Calculated properties

Task: estimate the r2SCAN+D4 result for the (111) facet of Au1 Bi2 (space group Fm-3m, #225) (slab thickness = 16.4 Å) (remark: doubtful).
Answer: density of states within about 0.2 eV of the Fermi energy 0.456 states/eV per atom

Q: What does HSE06@PBE give for the (001) surface of AlN (space group Fm-3m) (4.0 Å film)?
A: The conduction band minimum below the vacuum level is 1.63 eV.
Measurements on AlN (phase not stated) find an electron affinity of 1.9 eV (clean surface, approximate).